With DFT-r2SCAN, we obtain for In₄NPAs₂ in P4̄2m, no. 111 a lattice parameter along the a axis of 5.769 angstrom and a c of 5.785 angstrom.
With RS-DDH, we obtain for a Ru-for-Ag substitution (Ru_Ag) in silver aluminum ditelluride (AgAlTe₂) in I4̄2d, no. 122 (10% Ru) a calculated largest energy gap near the Fermi level of 1.602 eV, a calculated E_LUMO − E_HOMO of 1.602 eV, a cell spin magnetic moment of 3 μB and a maximum local spin moment of 2.104 μB. In experiments on undoped AgAlTe2 (I-42d), the band gap is 2.27 eV.
Calculations on a neutral Ag-on-Y antisite (Ag_Y) in YScAgCu in P4mm, no. 99 (32-atom cell, from the pure elements) with SG4 (remark: doubtful: it includes the strain energy of another functional's geometry) yield a defect formation enthalpy ΔH_f of 0.78 eV.
With PBEsol+DMFT, we obtain for an Al-for-Mn substitution (Al_Mn) in RbK₂Mn₂F₇ in I4/mmm, no. 139 (1 in 4) (remark: not the ground state) a largest lasting magnetic moment of any d shell in the paramagnetic regime of 4.920 μB and a largest unscreened (instantaneous) d-shell local moment of 4.928 μB.
With DFT-HSE06, we obtain for URuSi in Pnma, no. 62 (remark: doubtful: the cells may be in different spin or electronic states, so their differences needn't come from the stated change) an electronic DOS in a window of about ±0.4 eV centered on the Fermi energy of 0.901 states/eV per atom.
Calculations on a Hf-for-Pd substitution (Hf_Pd) (site 1 of 2) in α-NbPd₃ (1 in 27) with PET-OMat-S (machine-learned potential) yield a ΔE_sub of 0.39 eV.
Calculations on Hf substituting for Ti (site 2 of 4) in Ti4Cu3Al in P4mm (1 in 16) with DFT-r2SCAN yield an electronic DOS in a window of about ±0.4 eV centered on the Fermi energy of 0.508 states/eV per atom.
With HSE12, we obtain for the CaLa₂Ru (100) surface in C2/m, no. 12 (12.6 Å film) (remark: doubtful: it includes the strain energy of another functional's geometry) a specific surface energy of 0.39 J/m2.
With DFT-r2SCAN, we obtain for the Ba₂Zn (101) surface in I4/mcm, no. 140 (11.0 Å film) an average nearest-neighbor distance ⟨d_NN⟩ of 3.257 angstrom, an extent of the slab's atomic coordinates along the surface normal of 9.169 angstrom and a minimum nearest-neighbour distance of 3.024 angstrom.
Calculations on a neutral P-on-Ni antisite in NiSiP2 in P-4m2 (32-atom cell) with PBEsol+DMFT yield a largest lasting magnetic moment of any d shell in the paramagnetic regime of 0.089 μB and a largest unscreened (instantaneous) d-shell local moment of 1.009 μB.
Calculations on a neutral Te vacancy (V_Te) (site 4 of 4) in NbWTe₄ in P3̄m1, no. 164 (48-atom cell) with rev-vdW-DF2 (remark: doubtful: the cells may differ in a second way, such as a distortion that only some of them made, so their differences needn't come from the stated change) yield an electronic DOS in a window of about ±0.4 eV centered on the Fermi energy of 0.364 states/eV per atom.
Calculations on the neutral O interstitial (Oᵢ) in Cs₂ZrSe₃ in Cmcm, no. 63 (24-atom cell) with DFT-HSE06 yield a greatest distance moved by any host atom of 0.584 angstrom.